We ran HSE06+D3 on XeF2 in I4/mmm (pressure: 2 GPa) and found that its minimum optical phonon frequency ω_min at the Γ point (imaginary modes negative) is 138.4 cm⁻¹.
When ordered Al0.5Ga1.5O3 in R3 ((0001)-plane biaxial strain: +2%) is calculated with DFT (LDA), the hole conductivity effective mass (directional harmonic mean) is 1.581 m0.
We ran DFT-PBEsol on ScMn2Al5 in I4/mmm (+1.6% biaxial strain in the (001) plane) and found that its cell volume per atom is 15.2 Å^3/atom.
We ran MS-PBEl on 1T-NbSe2 in P-3m1 (+2.4% uniaxial strain along [1-100], other dimensions held) and found that its average DOS within approximately ±0.2 eV of the Fermi level is 0.627 states/eV per atom and its mean Fermi speed is 4.361 10⁵ m/s.
We ran MACE-MPA-0 (machine-learned potential) on AlCuNb in Imma and found that its G_H is 79.62 GPa, its polycrystalline Young's modulus (Hill) is 199.9 GPa, its ν_H is 0.255, its polycrystalline P-wave velocity is 5.927 km s⁻¹, its shear sound speed (polycrystalline) is 3.397 km s⁻¹ and its Debye temperature from elastic constants is 458.5 K.
We ran PBE0@PBE on a two-dimensional (2D) nanosheet of ordered SnS0.5Se0.5 (under an in-plane biaxial strain of +2.25%) and found that its conduction band minimum below the vacuum level is 2.96 eV.
When Hf3S in P6322 is calculated with SevenNet-0 (machine-learned potential) (remark: doubtful: it relaxed to a cell whose proportions differ from the given one's by over 8%), the E_f is -0.67 eV/atom.
When AuAgPt6 in P4/mmm ((001)-plane biaxial strain: +3%) is calculated with r²SCAN-L, the computed bandgap energy is 0.00 eV.
When CsS3I in R3m is calculated with DFT-HSE06, the computed lowest direct band-gap energy E_dir is 2.526 eV.
We ran DFT-HSE06 on PdIrLa in Imma ((001)-plane biaxial strain: +3%) and found that its average DOS within approximately ±0.2 eV of the Fermi level is 0.459 states/eV per atom, its E(ε) − E(0) is 12.25 meV atom⁻¹ and its mean in-plane normal stress in the tension-positive convention is 3.215 GPa.
We ran DFT (LDA) on CuIn3O in P4/mbm and found that its computed bandgap energy is 0.00 eV.
We ran RS-DDH on Li2SnF6 in P321 (+2% biaxial strain in the (10-10) plane) and found that its computed bandgap energy is 11.08 eV.
We ran DFT-r2SCAN on CrNa3H6 in C2/m ((001)-plane biaxial strain: -0.5%) and found that its cell volume per atom is 11.0 Å^3/atom.
We ran MACE-MPA-0 (machine-learned potential) on Bi2Ge2S7 in C2/m (remark: without LO-TO splitting) and found that its highest phonon wavenumber at q = 0 (without LO–TO splitting) is 328 cm⁻¹.
When NaNCO in R3m (+2.4% equibiaxial strain in (0001), other strain components zero) is calculated with DFT-PBEsol, the effective mass of electrons is 0.66 m0.
When Hf2Ti3CN4 in I4mm (-2% biaxial strain in the (110) plane) is calculated with CHGNet 0.3.0 (machine-learned potential), the cell volume per atom is 10.5 Å^3/atom.